r²SCAN predicts that Cr1 F6 K2 Mg1 (I4/mmm, #139) (remark: doubtful: it includes the strain energy of another functional's geometry) has a mixing energy relative to KCrF3 and KMgF3 in the C2/m structure of 10.67 meV atom⁻¹.